DFT results

According to r²SCAN+rVV10, the (110) surface of NaLiAl2Se4 [C2221] (13.2 Å film) has an electron affinity of 2.81 eV.

According to r²SCAN+rVV10, the (1 1 0) facet of Mo3N4Ta3 [P4mm, No. 99] (t_film = 8.5 Å) has a work function of 3.58 eV.

At the PBEsol level, the (110) surface of zinc-blende SiGe [F-43m] (7.8 Å film, hydrogen-capped) shows an ionization potential of 4.56 eV.

At the PBE+D3(BJ) level, a neutral Pt-on-Ti antisite in Ti2Pt3Se10 [P-3m1] (45-atom cell, from the pure elements) shows a formation energy of 2.76 eV.

According to r2SCAN, the (11-20) facet of trigonal Ge2Sr (t_film = 8.4 Å) has a surface energy of 0.67 J/m².

At the PBEsol level, neutral N on the C site (N_C) (site 2 of 2) in CNNb2 [Imma, No. 74] (32-atom supercell) shows a density of states within about 0.4 eV of the Fermi level of 0.382 states/eV per atom.

According to PBE, the (0 1 0) facet of GeSiSn [Cm, No. 8] (H-terminated 8.4 Å slab) has an ionization potential of 4.66 eV.

According to PET-OMat-S (machine-learned potential), CGe3 [P-6m2, No. 187] has a shear modulus (Hill average) of 41.57 GPa, a Young's modulus (Hill average) of 101.6 GPa, an elastic constant C11 of 100.7 GPa, an elastic constant C12 of 15.18 GPa, an elastic constant C13 of 43.70 GPa and an elastic constant C33 of 178.9 GPa.